{"formula": "K₂S₂O₅", "sg": "No. 11", "case": "biaxially strained by -2.25% in the (001) plane", "xc": "r2SCAN", "energy difference ΔE with respect to the unstrained lattice [meV atom⁻¹]": 3.410, "average in-plane stress (tensile positive) [GPa]": -1.363}
{"formula": "Sn₃CdPb₂S₆", "sg": "No. 12", "xc": "PET-MAD-S 1.6 (machine-learned potential)", "average volume per atom [A^3/atom]": 25.1}
{"formula": "TiNiB4", "sg": "Cmmm", "xc": "TM", "N(E) within ~0.4 eV of E_F [states/eV per atom]": 0.306}
{"formula": "AlScGa₆O₁₂", "sg": "No. 148", "xc": "GFN1-xTB (tight binding)", "C44 [GPa]": 61.37, "ω_max(Γ) of the simulation cell [cm-1]": 604.6, "ΔE_mix vs. R3̄ Ga₃ScO₆ and R3̄ Ga₃AlO₆ [meV atom⁻¹]": 14.59, "isotropic Poisson ratio (VRH)": 0.398, "polycrystalline longitudinal elastic wave velocity v_l [km/s]": 5.600, "S-wave velocity of the polycrystalline material [km/s]": 2.304}
{"formula": "TaInSe₄", "sg": "No. 13", "case": "+2% axial strain along [100] at fixed cross-section", "xc": "MS2", "computed energy band gap [eV]": 0.00}
{"formula": "In₃CuP₂S₂", "sg": "No. 115", "xc": "PET-OMat-S (machine-learned potential)", "average volume per atom [A^3/atom]": 24.0}
{"formula": "Ca2LaS3", "sg": "P-3m1", "xc": "r2SCAN", "formation energy per atom [eV atom⁻¹]": -2.43}
{"formula": "SnNiF₆", "sg": "No. 148", "xc": "PBEsol+SOC", "computed energy band gap [eV]": 1.12}